Compound  Symmetry  Theory  Highest polar LO phonon frequency [cm^-1]
BaZnS$_{2}$  Pnma  r2SCAN and r2SCAN+rVV10  370